First-principles data

Within rev-vdW-DF2, MoO2Cl2 on Mo3Si(110) with Si termination and an H precoverage of 14.8 per nm² (lateral cell area: 1.35 nm²) (remark: the layer rearranges into a higher form than its reference, and a lower one may exist; an adsorbed state may be short-lived) is found to have a longest Mo-O bond length in the adsorbate of 2.08 Å.